[GGA-PBEsol] Y3Au2 (P4/mbm, No. 127), (100) surface plane, 12.1 Å thin film: surface energy γ = 1.28 J/m^2
[MEAM (force field)] Al2Pd3 (I4/mmm, No. 139), (110) surface plane, 8.7 Å thin film: surface energy γ = 1.24 J/m^2
[SevenNet-l3i5 (machine-learned potential)] VTaO4 (Cmmm, No. 65), (100) surface plane, 6.6 Å thin film: surface energy γ = 1.09 J/m^2
[GGA-PBE] TiSiO4 (titanium orthosilicate) (Cmmm, No. 65), (010) surface plane, 12.5 Å thin film (remark: doubtful: it includes the strain energy of another functional's geometry): surface energy γ = 0.79 J/m^2
[PBEsol+D3] BiSb (bismuth antimonide) (R3m, No. 160), (11-20) surface plane, 11.1 Å thin film (remark: doubtful: it includes the strain energy of another functional's geometry): surface energy γ = 0.68 J/m^2
[SevenNet-l3i5+D3(BJ) (machine-learned potential)] ordered MgS0.8Te0.2 (I-4m2, No. 119), (100) surface plane, 6.2 Å thin film: surface energy γ = 0.73 J/m^2
[r²SCAN] RhCo (Amm2, No. 38), (010) surface plane, 5.5 Å thin film (remark: doubtful: it includes the strain energy of another functional's geometry): surface energy γ = 2.36 J/m^2
[GGA-PBEsol] AlBSb2 (R3m, No. 160), (11-20) surface plane, 6.0 Å thin film: surface energy γ = 0.44 J/m^2
[GGA-PBE] FeCl2 (ferrous chloride) (P4_2/mnm, No. 136), (100) surface plane, 14.9 Å thin film (remark: not the ground state): surface energy γ = 0.01 J/m^2
[GGA-PBEsol] M'-YTaO4 (P2/c), (010) surface, 10.8 Å film: surface energy γ = 0.74 J/m^2
[DFT-LDA] alpha-quartz silica, (0001) surface plane, 12.7 Å thin film (remark: doubtful: it includes the strain energy of another functional's geometry): surface energy γ = 2.55 J/m^2 [observed: SiO2 (quartz, P3121): mean surface energy 0.78 J/m² (powder)]
[MEAM (force field)] Pd (palladium) (Fm-3m, No. 225), (110) surface plane, 13.9 Å thin film: surface energy γ = 1.73 J/m^2 [observed: Pd (fcc, Fm-3m): mean surface energy 2.1 J/m²]
[DFT-LDA] ordered PtGe0.5Si0.5 (Pmc2_1, No. 26), (010) surface plane, 18.3 Å thin film (remark: doubtful: it includes the strain energy of another functional's geometry): surface energy γ = 2.18 J/m^2
[GGA-PBE] Fe3Si (Fm-3m), (110) surface, 3.9 Å film (remark: doubtful: it includes the strain energy of another functional's geometry): surface energy γ = 2.32 J/m^2
[MEAM (force field)] CsCl-type CoTi, (110) surface plane, 4.2 Å thin film: surface energy γ = 2.53 J/m^2
[GGA-PBEsol] ordered FeSe0.5Te0.5 (Pmmn, No. 59), (100) surface plane, 5.8 Å thin film: surface energy γ = 0.85 J/m^2
[rev-vdW-DF2] Co2Cu (P2/m, No. 10), (001) surface plane, 6.1 Å thin film (remark: doubtful: it includes the strain energy of another functional's geometry): surface energy γ = 1.92 J/m^2
[SevenNet-0 (machine-learned potential)] ferroelectric orthorhombic zirconia, (100) surface plane, 7.9 Å thin film: surface energy γ = 1.00 J/m^2 [observed: ZrO2 (phase not stated): mean surface energy 0.6 J/m²]
[r²SCAN] GeSc2SeTe3 (Imm2), (010) surface, 8.7 Å film (remark: doubtful: it includes the strain energy of another functional's geometry): surface energy γ = 0.34 J/m^2
[revPBE] MoB4 (molybdenum tetraboride) (Immm, No. 71), (110) surface plane, 15.2 Å thin film (remark: doubtful: it includes the strain energy of another functional's geometry): surface energy γ = 1.82 J/m^2
[rev-vdW-DF2] W3Ge2Si4 (Fmm2, No. 42), (010) surface plane, 13.9 Å thin film (remark: doubtful: it includes the strain energy of another functional's geometry): surface energy γ = 2.19 J/m^2
[GGA-PBEsol] hcp nickel, (0001) surface plane, 18.1 Å thin film: surface energy γ = 2.21 J/m^2 [observed: Ni (Fm-3m): mean surface energy 1.9 J/m² (at high temperature, weighted wire creep)]
[PET-OMat-S (machine-learned potential)] Zr2RuFeSe2 (R3m), (11-20) surface, 6.3 Å film: surface energy γ = 1.08 J/m^2
[revPBE+D3] InAlAsSb (R3m), (11-20) surface, 6.5 Å film (remark: doubtful: it includes the strain energy of another functional's geometry): surface energy γ = 0.63 J/m^2